rev-vdW-DF2 predicts that the band of the Hf-O stretch of O bonded to Hf and Si (mixed with the skeletal bend at Si bonded to two C, N and O; one mode per cell) at the reacting site after the step O-H* + SiMe2(NMe2)2 → O-SiMe2(NMe2)* + HNMe2 on hydroxylated (-111) surface of monoclinic HfO2 with 2.3 terminal OH/nm² and 2.3 bridging OH/nm² (1.3 nm² cell) (remark: not checked against measurements; the product may have lower forms; less sure, as it couples to atoms that were held) has an infrared intensity I⊥ (per cell, field perpendicular to the surface plane) of 27 km/mol.

PBEsol gives the band of the wag of NH2 bonded to Al (mixed with the torsion of NH3 bonded to Al; torsion of NH2 bonded to Al; the 4th highest in wavenumber of 4 such; 2 modes per cell) on AlN(0001) with 0.75 ML NH2 and 0.25 ML NH3 on the top-layer Al atoms (1.0 nm² cell) (remark: not checked against measurements; the slab has an unscreened polarization field; rough, from few k-points) an IIR per cell (in-plane, x + y) of 110 km/mol.

r2SCAN+rVV10 gives the band of the antisymmetric Mo-O stretch of O bonded to In and Mo (2 modes per cell) at the reacting site after the step MoO2Cl2 → MoO2Cl* + Cl* on bare bixbyite In2O3(111) (1.8 nm² cell) (remark: not checked against measurements; other bonds also changed, which the equation doesn't show; noisy force constants; the product may have lower forms) an infrared intensity I⊥ (per cell, field perpendicular to the surface plane) of 1.2 km/mol.

r2SCAN+rVV10 gives the band of the antisymmetric W-F stretch of F bonded to W (mixed with the Ga-O stretch of OH bonded to Ga and In; 2 modes per cell) at the reacting site after the step O-H* + O-WF5* → (O)2WF4* + HF (earlier: WF6 binds at O-H and loses F as HF) on amorphous InGaZnO4 with 6.9 OH/nm² (1.2 nm² cell) (remark: not checked against measurements; one small patch, and a learned potential made the glass; the product may have lower forms) an infrared intensity I⊥ (per cell, field perpendicular to the surface plane) of 18 km/mol.

PBEsol gives the band of the bend of OH bonded to Si (mixed with the C-C stretch of CH3 bonded to C; the lower in wavenumber of 2 such; 2 modes per cell) at the reacting site after the step O-SiMe3* + SiH2(NEt2)2 → O-SiH2(NEt2)* + SiMe3(NEt2) (earlier: SiMe3(NMe2) binds at O-H and loses NMe2 as HNMe2) on α-cristobalite SiO2(101) with 4.9 single silanols per nm² (1.6 nm² cell) (remark: not checked against measurements; the product may have lower forms; rough, from few k-points) an IIR per cell (in-plane, x + y) of 54 km/mol.

PBEsol predicts that the band of the symmetric Si-H stretch of SiH2 bonded to Cl and Si (one mode per cell) at the reacting site after the step SiH2Cl2(g) → SiH2Cl* + Cl* (at an adatom and the nearest rest atom (bare Si and bare Si)) on adsorbate-free Si(111)-2×2 surface with adatoms (1.5 nm² cell) (remark: not checked against measurements; the product may have lower forms) has an infrared intensity I⊥ (per cell, field perpendicular to the surface plane) of 5.3 km/mol.

PBEsol predicts that the band of the wag of NH2 bonded to two Mo (one mode per cell) at the reacting site before the step NH2* → NH* + H* (earlier: NH2 is adsorbed alone) on adsorbate-free Mo(110) (1.1 nm² cell) (remark: not checked against measurements) has an infrared intensity I⊥ (per cell, field perpendicular to the surface plane) of 0.0 km/mol.

rev-vdW-DF2 gives the band of the antisymmetric N-H stretch of weakly hydrogen-bonded NH2 bonded to Si (7 modes per cell) at the reacting site before the step N-H* + HfI4 → N-HfI3* + HI on β-Si3N4(0001) with NH2 and NH coverages of 6.0 and 6.0 nm⁻² (1.5 nm² cell) (remark: not checked against measurements) an infrared intensity I⊥ (per cell, field perpendicular to the surface plane) of 25 km/mol.

r2SCAN+rVV10 gives the band of the O-H stretch of hydrogen-bonded OH bonded to two Al and Ru (the lower in wavenumber of 2 such; one mode per cell) at the reacting site after the step O-H* + Ru(EtCp)2 → O-Ru(EtCp)* + EtCpH on hydroxylated α-Al2O3(0001), with 15.3 bridging OH per nm² (1.4 nm² cell) (remark: not checked against measurements; the product may have lower forms) an infrared intensity I⊥ (per cell, field perpendicular to the surface plane) of 8.2 km/mol.

r2SCAN+rVV10 gives the band of the symmetric C-H stretch of CH3 bonded to C (one mode per cell) at the reacting site after the step AlMe2(OiPr) → AlMe(OiPr)* + Me* on adsorbate-free Ru(0001) (1.0 nm² cell) (remark: not checked against measurements; the product may have lower forms) an infrared intensity I⊥ (per cell, field perpendicular to the surface plane) of 7.4 km/mol.

r2SCAN+rVV10 predicts that the band of the N-H stretch of NH bonded to N and two Rh (one mode per cell) at the reacting site after the step N2H4 → NHNH2* + H* (N2H4 dissociates at a bond to H) on adsorbate-free Rh(111) (1.0 nm² cell) (remark: not checked against measurements; the product may have lower forms) has an infrared intensity I⊥ (per cell, field perpendicular to the surface plane) of 4.1 km/mol.

r2SCAN+rVV10 gives the band of the antisymmetric C-H stretch of CH3 bonded to C (the higher in wavenumber of 2 such; 2 modes per cell) at the reacting site after the step Ru(dmbd)(CO)3 → Ru(dmbd)(CO)2* + CO* (dmbd = 2,3-dimethylbutadiene) on adsorbate-free W(110) (1.1 nm² cell) (remark: not checked against measurements; the product may have lower forms) an infrared intensity I⊥ (per cell, field perpendicular to the surface plane) of 0.9 km/mol.

rev-vdW-DF2 predicts that the band of the bend of CH bonded to two C and Co (mixed with the bend of CH bonded to two C; the 2nd highest in wavenumber of 3 such; 2 modes per cell) at the reacting site after the step aniline → NHPh* + H* (aniline dissociates at a bond to H) on adsorbate-free Co(0001) (0.8 nm² cell) (remark: not checked against measurements; the product may have lower forms) has an infrared intensity I⊥ (per cell, field perpendicular to the surface plane) of 0.2 km/mol.

rev-vdW-DF2 predicts that the band of the antisymmetric deformation of CH3 bonded to N (4 modes per cell) at the reacting site after the step SiMe3* → SiMe2* + Me* (earlier: SiMe3(NMe2) dissociates at its bond to NMe2) on adsorbate-free Al(111) (1.1 nm² cell) (remark: not checked against measurements; the product may have lower forms) has an infrared intensity I⊥ (per cell, field perpendicular to the surface plane) of 7.3 km/mol.

r2SCAN+rVV10 gives the band of the bend of OH bonded to three La (mixed with the bend of OH bonded to Hf and La; the 2nd highest in wavenumber of 4 such; one mode per cell) at the reacting site after the step O-H* + O-HfCl3* → (O)2HfCl2* + HCl (earlier: HfCl4 binds at O-H and loses Cl as HCl) on hydroxylated hexagonal La2O3(0001), with 10.0 OH per nm² (1.2 nm² cell) (remark: not checked against measurements; one of several forms of this termination; the product may have lower forms) an infrared intensity I⊥ (per cell, field perpendicular to the surface plane) of 20 km/mol.

r2SCAN+rVV10 predicts that the band of the umbrella of CH3 bonded to N (6 modes per cell) at the reacting site after the step Ge-H* + Hf(NMe2)4 → Ge-Hf(NMe2)3* + HNMe2 on Ge(100)-(2×1), with one H on each dimer atom (1.3 nm² cell) (remark: not checked against measurements; the product may have lower forms) has an infrared intensity I⊥ (per cell, field perpendicular to the surface plane) of 7.0 km/mol.